DFT results

## Cd₅ZnHg₆Se₄Te₈ (Fmm2, orthorhombic)
Stillinger-Weber (force field) results
B0: 47 GPa

## Ga₁₀CuFe₃Ba₂ (Cm, monoclinic)
PET-OMat-S (machine-learned potential) results
B0: 52 GPa

## BaSr3Ca4Sn4 (Pm)
PET-MAD-S 1.6 (machine-learned potential) results
B0: 30 GPa

## CoY₂MgC (P4/mmm, tetragonal)
PET-OMat-S (machine-learned potential) results
B0: 90 GPa

## MoW₂Se₂S₂Te₂ (Cm, monoclinic)
PET-OMAD-S+D3(BJ) (machine-learned potential) results
B0: 74 GPa

## Bi₄AlScBa₃ (Cm, monoclinic)
SevenNet-l3i5 (machine-learned potential) results
B0: 28 GPa

## ordered YSc₂PAs₁.₅Sb₀.₅ (Cm, monoclinic)
PET-OMat-S (machine-learned potential) results
B0: 78 GPa

## GaCo₂Y₂ (C2/c, monoclinic)
PBEsol results
B0: 100 GPa